GGA-PBEsol run on monoclinic SnGe8Si3 in Cm, No. 8, neutral Ge vacancy defect (site 6 of 8), vs. pure elements, 24 atoms/cell (remark: doubtful: it relaxed to a cell whose proportions differ from the given one's by over 8%) finished: formation energy E_f = 2.18 eV
PET-OMAD-S (machine-learned potential) run on orthorhombic ordered AlAs0.75Sb0.25 in Amm2, No. 38, neutral Sb vacancy defect, vs. pure elements, 48 atoms/cell finished: formation energy E_f = 2.56 eV
BEEF-vdW run on trigonal ordered Sn0.25Si0.75 in P3m1, No. 156, neutral Si vacancy defect (site 5 of 9), 48-atom supercell, Si-rich conditions (remark: doubtful: it includes the strain energy of another functional's geometry) finished: formation energy E_f = 0.84 eV
r²SCAN+D4 run on Au4Ag3Al in P4/mmm, neutral Au vacancy (13-fold site), 32-atom cell, from the pure elements finished: formation energy E_f = 0.81 eV
r²SCAN+rVV10 run on orthorhombic intermetallic CoNi2Cu3Al6 in Cmmm, No. 65, neutral Al vacancy defect (14-fold site), vs. pure elements, 24 atoms/cell finished: formation energy E_f = 2.28 eV
r²SCAN+rVV10 run on tetragonal intermetallic Ni4AuGa3 in P4/mmm, No. 123, neutral Au vacancy defect, vs. pure elements, 32 atoms/cell (remark: doubtful: it includes the strain energy of another functional's geometry) finished: formation energy E_f = 1.42 eV
r²SCAN+SOC run on TiRh4Zn2Ga in P4/mmm, neutral Zn-on-Ga antisite, 32-atom cell, from the pure elements finished: formation energy E_f = 0.72 eV
PET-OMat-S (machine-learned potential) run on trigonal Pt3Pd3Ge2Si in P3, No. 143, neutral Pt vacancy defect, vs. pure elements, 27 atoms/cell finished: formation energy E_f = 1.12 eV
r²SCAN run on trigonal Hf2Zr2NbS10 (hafnium zirconium niobium sulfide) in P-3m1, No. 164, neutral interstitial Nb, vs. pure elements, 45 atoms/cell (remark: doubtful: it includes the strain energy of another functional's geometry) finished: formation energy E_f = 0.35 eV
HSE run on AlBAs2 in P1, neutral Al-on-B antisite (site 1 of 3), 24-atom cell, from the pure elements (remark: doubtful: it includes the strain energy of another functional's geometry) finished: formation energy E_f = -0.78 eV
GGA-PBEsol run on cubic ordered FrCl0.25Br0.75 in Pm-3m, No. 221, neutral interstitial Br, vs. pure elements, 32 atoms/cell finished: formation energy E_f = 1.07 eV
r²SCAN run on monoclinic CsAuCdSe2 (cesium gold cadmium selenide) in C2/m, No. 12, neutral Au vacancy defect, vs. pure elements, 30 atoms/cell finished: formation energy E_f = 1.42 eV
rVV10 run on trigonal InGa3Al4Se8 (indium gallium aluminum selenide) in P3m1, No. 156, neutral Ga on the Se site (site 5 of 8), vs. pure elements, 48 atoms/cell finished: formation energy E_f = 2.65 eV
r²SCAN+SOC run on Ir5AuZn6 in Immm, neutral Au-on-Ir antisite (site 3 of 3), 24-atom cell, from the pure elements (remark: doubtful: it includes the strain energy of another functional's geometry) finished: formation energy E_f = -0.23 eV
HSE run on orthorhombic Ca2VN3 (calcium vanadium nitride) in Cmc21, No. 36, neutral N vacancy defect (5-fold site), vs. pure elements, 36 atoms/cell finished: formation energy E_f = 3.00 eV
r²SCAN run on trigonal MgCd2SeTe2 in P3m1, No. 156, neutral Mg vacancy defect (next to 3 Se and 1 Te), vs. pure elements, 36 atoms/cell finished: formation energy E_f = 4.72 eV